Simulation summary

Q: What does PBEsol give for Al2NiCo2 (No. 160)?
A: The elastic constant C13 is 91.77 GPa, the elastic constant C33 is 345.1 GPa, the elastic constant C44 is 77.93 GPa, the largest spin moment on one atom is 0.954 μB, the Poisson's ratio (Hill average) is 0.312 and the longitudinal speed of sound in a polycrystal is 6.532 km/s.

Q: What does SCAN+rVV10 give for Ta3Se2 (No. 139)?
A: The calculated band gap is 0.00 eV.

Task: estimate the mBEEF result for Zr3CN2 (No. 164) (remark: doubtful: it includes the strain energy of another functional's geometry).
Answer: formation energy -1.61 eV/atom

Q: What does r2SCAN give for AgPdScY (No. 38)?
A: The formation energy is -0.57 eV/atom.

Q: What does r2SCAN give for Li5In4 (P-3m1)?
A: The resistivity from phonons at 300 K (in the basal plane) is 13.58 μΩ cm, the resistivity from phonons at 300 K (along c) is 13.61 μΩ cm, the electron-phonon coupling constant λ is 0.259 and the electrons' mean free path at 300 K is 18.59 nm.

Q: What does PBEsol+SOC give for ZrTiPbO2 (Cmcm)?
A: The magnetic moment is 0.19 μB/atom.

Q: What does LDA give for BaSiF6 (No. 166) (+1% [0001] uniaxial strain)?
A: The energy relative to the unstrained cell is 0.541 meV/atom and the uniaxial stress, positive in tension is 1.457 GPa.

Task: estimate the PBEsol result for MgBa5 (No. 123) (remark: without LO-TO splitting).
Answer: highest zone-center phonon 161 cm-1

Q: What does r2SCAN give for Au2Pd2SnSb (R3m) (on the lattice of Au2In2SnSb)?
A: The mean distance to the nearest neighbour is 2.695 Å and the mean distance from the Pd site to its 10 nearest neighbours is 3.169 Å.

Q: What does LDA give for VGe (P213)?
A: The density of states within about 0.4 eV of the Fermi level is 0.674 states/eV per atom.

Task: estimate the PET-MAD-S 1.6+D3(BJ) (machine-learned potential) result for BaCdH2O2At2 (Cm) (remark: without LO-TO splitting).
Answer: highest zone-center phonon 3697 cm-1

Q: What does PBEsol+DMFT give for ZnRuTi2 (No. 123)?
A: The largest lasting moment of a d shell in the paramagnet is 0.099 μB, the largest instantaneous moment of a d shell is 1.645 μB and the mass enhancement of the quasiparticles is 1.168.

Q: What does DD-r²SCANH give for zinc-blende BeSe (No. 216)?
A: The calculated band gap is 4.08 eV.
As measured, it has a band gap of 4.2 eV.

Q: What does r2SCAN give for Sr3Ga2As4 (C2/c)?
A: The volume is 27.1 Å³/atom.

Q: What does PBEsol give for Cd3SbClI2 (Pm)?
A: The volume is 37.3 Å³/atom.

Task: estimate the OFR2 result for GaAl5 (No. 65).
Answer: volume 16.0 Å³/atom